First-principles data

1. clean Mo(110) surface, MoCl5 adsorbed on a full inhibitor layer of FC6H4NH2 (bound by FC6H4NH2 → C6H5NF* + ½ H2; 2.6 per nm²), 1.54 nm² cell: transition-state theory on optB88-vdW//r²SCAN+rVV10 (remark: not checked against measurements; the adsorbed precursor is ionized, so this holds only at about one per cell; with estimated vibrations) Arrhenius activation energy of molecular desorption at 400 °C 1.61 eV, log10 of the molecular desorption rate constant in s⁻¹ at 250 °C 1.3, log10 of the molecular desorption rate constant in s⁻¹ at 400 °C 4.8, log10 of the molecular desorption rate constant in s⁻¹ at 550 °C 7.0
2. Si(100)-(2×1) with one Si–OH and one Si–H per dimer and all Si–OH sites along the same edge of the row, (cyclopentadienyl)tris(dimethylamido)hafnium adsorbed, 1.18 nm² cell: transition-state theory on HSE06-D3(BJ)//r²SCAN+rVV10 (remark: not checked against measurements) Arrhenius activation energy of molecular desorption at 250 °C 0.95 eV, log10 of the molecular desorption rate constant in s⁻¹ at 150 °C 9.3, log10 of the molecular desorption rate constant in s⁻¹ at 250 °C 11.5, log10 of the molecular desorption rate constant in s⁻¹ at 350 °C 12.9
3. disordered RuO2 on Ru(0001) with an OH density of 3.8 nm⁻² (ruthenium native-oxide model), HfCl4 adsorbed on a full inhibitor layer of butanethiol (bound by BuSH + OH* → C4H9S* + H2O; 3.8 per nm²), less one molecule per cell,, 1.57 nm² cell: transition-state theory on optB88-vdW//r²SCAN+rVV10 (remark: not checked against measurements; its electronic state is in doubt; one patch of a glass that a learned potential made; the reference layer relaxed to a lower form; with estimated vibrations) Arrhenius activation energy of molecular desorption at 250 °C 1.49 eV, log10 of the molecular desorption rate constant in s⁻¹ at 150 °C 0.9, log10 of the molecular desorption rate constant in s⁻¹ at 250 °C 4.4, log10 of the molecular desorption rate constant in s⁻¹ at 350 °C 6.7
4. amorphous Si3N4 surface with 4.3 NH2 nm⁻² and 4.3 NH nm⁻², bis(ethylcyclopentadienyl)ruthenium adsorbed on a full inhibitor layer of phenol (bound by phenol → C6H5O* + H*; 1.7 per nm²), 1.16 nm² cell: transition-state theory on rev-vdW-DF2//r²SCAN+rVV10 (remark: not checked against measurements; one patch of a glass that a learned potential made; the slab has a lower form; with estimated vibrations) Arrhenius activation energy of molecular desorption at 250 °C 0.84 eV, log10 of the molecular desorption rate constant in s⁻¹ at 150 °C 8.2, log10 of the molecular desorption rate constant in s⁻¹ at 250 °C 10.1, log10 of the molecular desorption rate constant in s⁻¹ at 350 °C 11.4
5. amorphous HfO2 surface with an OH density of 6.7 nm⁻², HfCl4 adsorbed on a full inhibitor layer of HCOOH (bound by HCOOH + OH* → CHO2* + H2O; 6.7 per nm²), 1.19 nm² cell: transition-state theory on rev-vdW-DF2//r²SCAN+rVV10 (remark: not checked against measurements; one patch of a glass that a learned potential made; with estimated vibrations) Arrhenius activation energy of molecular desorption at 250 °C 0.93 eV, log10 of the molecular desorption rate constant in s⁻¹ at 150 °C 7.6, log10 of the molecular desorption rate constant in s⁻¹ at 250 °C 9.7, log10 of the molecular desorption rate constant in s⁻¹ at 350 °C 11.1
6. bare Ru(0001), bis(cyclopentadienyl)cobalt adsorbed on a full inhibitor layer of (dimethylamino)trimethylsilane (bound by SiMe3(NMe2) → SiC5H14N* + ½ H2; 1.9 per nm²), less one molecule per cell,, 1.57 nm² cell: transition-state theory on r²SCAN+rVV10 (remark: not checked against measurements; with estimated vibrations) Arrhenius activation energy of molecular desorption at 250 °C 1.69 eV, log10(A_des / s⁻¹) for molecular desorption at 250 °C 17.8, log10 of the molecular desorption rate constant in s⁻¹ at 150 °C -2.3, log10 of the molecular desorption rate constant in s⁻¹ at 250 °C 1.6, log10 of the molecular desorption rate constant in s⁻¹ at 350 °C 4.2
7. amorphous Al2O3 with 7.2 OH per nm², carrying the product of O-H* + Ru(acac)2(CO)2 → O-Ru(acac)(CO)2* + Hacac, H2 adsorbed, 2.22 nm² cell: transition-state theory on r²SCAN+rVV10 (remark: not checked against measurements; one patch of a glass that a learned potential made; the slab has a lower form) Arrhenius activation energy of molecular desorption at 250 °C 0.66 eV, log10(A_des / s⁻¹) for molecular desorption at 250 °C 15.4, log10 of the molecular desorption rate constant in s⁻¹ at 150 °C 7.5, log10 of the molecular desorption rate constant in s⁻¹ at 250 °C 9.0, log10 of the molecular desorption rate constant in s⁻¹ at 350 °C 10.1, log10 of the molecular desorption rate constant in s⁻¹ at 450 °C 10.8
8. pristine TiN(100), tricarbonyl(trimethylenemethane)ruthenium adsorbed on a full inhibitor layer of methanesulfonic acid (bound by MeSO3H → CH3SO3* + ½ H2; 5.6 per nm²), less one molecule per cell,, 1.78 nm² cell: transition-state theory on rev-vdW-DF2//r²SCAN+rVV10 (remark: not checked against measurements; its electronic state is in doubt; with estimated vibrations) Arrhenius activation energy of molecular desorption at 250 °C 0.55 eV, log10 of the molecular desorption rate constant in s⁻¹ at 150 °C 11.0, log10 of the molecular desorption rate constant in s⁻¹ at 250 °C 12.2, log10 of the molecular desorption rate constant in s⁻¹ at 350 °C 13.1
9. clean Cu(111) surface, RuO4 adsorbed on a full inhibitor layer of octylphosphonic acid (bound by OctPO3H2 → PC8H18O3* + ½ H2; 5.4 per nm²), 1.48 nm² cell: transition-state theory on optB88-vdW//r²SCAN+rVV10 (remark: not checked against measurements; with estimated vibrations) Arrhenius activation energy of molecular desorption at 250 °C 0.33 eV, log10 of the molecular desorption rate constant in s⁻¹ at 150 °C 11.4, log10 of the molecular desorption rate constant in s⁻¹ at 250 °C 12.2, log10 of the molecular desorption rate constant in s⁻¹ at 350 °C 12.7
10. bare W(110), tetrakis(dimethylamido)hafnium adsorbed on a full inhibitor layer of (dimethylamino)dimethyl(octyl)silane (bound by SiMe2(nOct)(NMe2) → SiC11H26N* + CH3*; 1.3 per nm²), less one molecule per cell,, 1.48 nm² cell: transition-state theory on optB88-vdW//r²SCAN+rVV10 (remark: not checked against measurements; with estimated vibrations) Arrhenius activation energy of molecular desorption at 250 °C 1.21 eV, log10 of the molecular desorption rate constant in s⁻¹ at 150 °C 4.6, log10 of the molecular desorption rate constant in s⁻¹ at 250 °C 7.4, log10 of the molecular desorption rate constant in s⁻¹ at 350 °C 9.3
11. amorphous WO3 with 4.1 OH per nm² (a model of tungsten's native oxide), HfCl4 adsorbed on a full inhibitor layer of 3-hexyne (bound by hexyne + H* → C6H11*; 2.7 per nm²), less one molecule per cell,, 1.46 nm² cell: transition-state theory on optB88-vdW//r²SCAN+rVV10 (remark: not checked against measurements; one patch of a glass that a learned potential made; the adsorbed precursor has a lower state, perhaps behind a barrier; with estimated vibrations) Arrhenius activation energy of molecular desorption at 250 °C 1.00 eV, log10 of the molecular desorption rate constant in s⁻¹ at 150 °C 4.7, log10 of the molecular desorption rate constant in s⁻¹ at 250 °C 7.0, log10 of the molecular desorption rate constant in s⁻¹ at 350 °C 8.5
12. amorphous SiO2 surface with an OH density of 4.1 nm⁻², bis(ethylcyclopentadienyl)ruthenium adsorbed on a full inhibitor layer of octylphosphonic acid (bound by OctPO3H2 + OH* → PC8H18O3* + H2O; 4.1 per nm²), less one molecule per cell,, 1.45 nm² cell: transition-state theory on rev-vdW-DF2//r²SCAN+rVV10 (remark: not checked against measurements; one patch of a glass that a learned potential made; the reference layer relaxed to a lower form; the slab has a lower form; with estimated vibrations) Arrhenius activation energy of molecular desorption at 250 °C 0.58 eV, log10 of the molecular desorption rate constant in s⁻¹ at 150 °C 11.3, log10 of the molecular desorption rate constant in s⁻¹ at 250 °C 12.7
13. amorphous InGaZnO4 with 6.9 OH per nm², MoF6 adsorbed, 1.16 nm² cell: transition-state theory on HSE06-D3(BJ)//r²SCAN+rVV10 (remark: not checked against measurements; a lower, reacted state exists; includes a rearrangement of the surface; one patch of a glass that a learned potential made; the slab has a lower form) Arrhenius activation energy of molecular desorption at 250 °C 2.09 eV, log10 of the molecular desorption rate constant in s⁻¹ at 150 °C -7.0, log10 of the molecular desorption rate constant in s⁻¹ at 250 °C -2.2, log10 of the molecular desorption rate constant in s⁻¹ at 350 °C 1.0, log10 of the molecular desorption rate constant in s⁻¹ at 450 °C 3.3
14. bare cubic TaN(100), distorted, tricarbonyl(1,3-cyclohexadiene)ruthenium adsorbed, 1.54 nm² cell: transition-state theory on r²SCAN+rVV10 (remark: not checked against measurements; a structure isn't fully relaxed; the ideal slab's distortion is peculiar to this cell) Arrhenius activation energy of molecular desorption at 250 °C 3.28 eV, log10(A_des / s⁻¹) for molecular desorption at 250 °C 21.9, log10 of the molecular desorption rate constant in s⁻¹ at 150 °C -17.1, log10 of the molecular desorption rate constant in s⁻¹ at 250 °C -9.6, log10 of the molecular desorption rate constant in s⁻¹ at 350 °C -4.6, log10 of the molecular desorption rate constant in s⁻¹ at 450 °C -1.0
15. hydroxylated wurtzite ZnO(0001) (5.6 bridging OH/nm²), tricarbonyl(trimethylenemethane)ruthenium adsorbed on a full inhibitor layer of (dimethylamino)trimethylsilane (bound by SiMe3(NMe2) + H* → SiC3H9* + C2H7N; 2.8 per nm²), less one molecule per cell,, 1.44 nm² cell: transition-state theory on ωB97M-V//r²SCAN+rVV10 (remark: not checked against measurements; the polar slab has an unscreened field; with estimated vibrations) Arrhenius activation energy of molecular desorption at 250 °C 0.79 eV, log10 of the molecular desorption rate constant in s⁻¹ at 150 °C 8.1, log10 of the molecular desorption rate constant in s⁻¹ at 250 °C 10.0, log10 of the molecular desorption rate constant in s⁻¹ at 350 °C 11.2
16. clean Ta(110) surface, (dimethylamino)trimethylsilane adsorbed, 1.23 nm² cell: transition-state theory on optB88-vdW//r²SCAN+rVV10 (remark: not checked against measurements) Arrhenius activation energy of molecular desorption at 250 °C 0.97 eV, log10 of the molecular desorption rate constant in s⁻¹ at 150 °C 6.8, log10 of the molecular desorption rate constant in s⁻¹ at 250 °C 9.1, log10 of the molecular desorption rate constant in s⁻¹ at 350 °C 10.5, log10 of the molecular desorption rate constant in s⁻¹ at 450 °C 11.6